Calculated properties

Compound & Symmetry & System & Theory & Result \\
\hline
monoclinic N3Sc2Y & No. 12 & - & DFT-PBE & lattice constant a 17.08 Å; lattice constant b 3.290 Å; lattice constant c 5.716 Å \\
tetragonal O3SrTi & No. 127 & point defect Cl_O (site 2 of 2), 1 in 18 & DFT-PBEsol & lattice constant a 5.508 Å; lattice constant c 4.067 Å; mean distance from the doped site to its 2 nearest neighbours 2.345 Å; change in volume per atom 4.347 % \\
tetragonal Al6MoNb & No. 123 & - & DFT-PBE & lattice constant a 3.833 Å; lattice constant c 8.498 Å \\
monoclinic O4WZn & No. 13 & vanadium replacing tungsten, 1 in 4 & DFT-PBE & lattice constant a 4.695 Å; lattice constant b 5.800 Å; lattice constant c 4.953 Å; mean distance from the doped site to its 6 nearest neighbours 1.941 Å; change in volume per atom -1.754 % \\
Ni2GeSi & P21/m & - & DFT (LDA) & lattice constant a 5.133 Å; lattice constant b 3.386 Å; lattice constant c 5.594 Å; density 7.450 g/cm³; mean distance to the nearest neighbour 2.269 Å; β of the conventional cell 90.06 ° \\
monoclinic ordered Hf0.5Zr0.5SeTe & No. 6 & - & PBE+D3(BJ) & lattice constant a 6.347 Å; lattice constant b 3.792 Å; lattice constant c 6.580 Å; density 7.161 g/cm³; mean distance to the nearest neighbour 2.734 Å; β of the conventional cell 90.06 ° \\
GeSi9 & Cm & - & DFT-PBE & lattice constant a 12.90 Å; lattice constant b 3.892 Å; lattice constant c 9.528 Å \\
Hf2TiS6 & P-1 & V substituting for Ti, 1 in 4 & PBE+D3(BJ) & lattice constant a 3.517 Å; lattice constant b 5.678 Å; lattice constant c 9.286 Å; mean distance from the doped site to its 6 nearest neighbours 2.401 Å; change in volume per atom -0.823 % \\
orthorhombic ordered Ta0.5Nb0.5 & No. 65 & - & DFT-PBEsol & lattice constant a 3.272 Å; lattice constant b 4.647 Å; lattice constant c 4.629 Å; density 12.92 g/cm³; mean distance to the nearest neighbour 2.834 Å; shortest distance between two atoms 2.834 Å \\
2H-Si0.5Ge0.5 & - & point defect P_Ge, 1 in 24 & DFT-r2SCAN & lattice constant a 3.908 Å; lattice constant c 6.400 Å; mean distance from the doped site to its 4 nearest neighbours 2.348 Å; change in volume per atom -0.516 % \\
ScNb2VB4 & Amm2 & Ta substituting for V, 1 in 4 & DFT-PBE & lattice constant a 6.240 Å; lattice constant b 3.321 Å; lattice constant c 8.761 Å; mean distance from the doped site to its 6 nearest neighbours 2.418 Å; change in volume per atom 1.248 % \\
trigonal ordered Ga0.5Al0.5As & No. 156 & point defect Ge_Al (site 2 of 3), 8.33% Ge & DFT-r2SCAN & lattice constant a 4.007 Å; lattice constant c 19.78 Å; mean distance from the doped site to its 4 nearest neighbours 2.521 Å; change in volume per atom 0.382 % \\